Computed values

- C12H26Cl2N2O4Pd in P-1, triclinic: DFT-r2SCAN r2SCAN gap without the coupling 2.48 eV
- chalcopyrite GaAlN2: DFT-r2SCAN r2SCAN gap without the coupling 3.43 eV
- C10H8N2O2 in C2/c, monoclinic: DFT-r2SCAN r2SCAN gap without the coupling 2.91 eV
- SrThP2S8 in P4_2/mbc, tetragonal: DFT-r2SCAN r2SCAN gap without the coupling 2.68 eV
- Sr3GeP4 in Pnma, orthorhombic: DFT-r2SCAN r2SCAN gap without the coupling 0.93 eV
- PbCdI2Br2 in C2/m, monoclinic: DFT-r2SCAN r2SCAN gap without the coupling 2.91 eV
- Rb2PbO2 in P-1: DFT-r2SCAN r2SCAN gap without the coupling 2.18 eV
- HgGe(PO4)2 in C2/m, monoclinic: DFT-r2SCAN r2SCAN gap without the coupling 3.16 eV
- TlPd2Se3 in P-3m1, trigonal: DFT-r2SCAN r2SCAN gap without the coupling 0.22 eV
- Ca(OH)2 in P-3m1, trigonal: DFT-r2SCAN r2SCAN gap without the coupling 5.00 eV
- SrYAuSe3 in C2/m, monoclinic: DFT-r2SCAN r2SCAN gap without the coupling 0.12 eV
- C17H14N4S in P2_1, monoclinic: DFT-r2SCAN r2SCAN gap without the coupling 2.16 eV
- Ac2Sn2O7 in Fd-3m: DFT-r2SCAN r2SCAN gap without the coupling 3.06 eV
- KPO3 in Pnma, orthorhombic: DFT-r2SCAN r2SCAN gap without the coupling 5.69 eV
- Na3Tl3SnO8 in R-3m, rhombohedral: DFT-r2SCAN r2SCAN gap without the coupling 1.31 eV
- Na3CuBr4 in I-42m: DFT-r2SCAN r2SCAN gap without the coupling 2.25 eV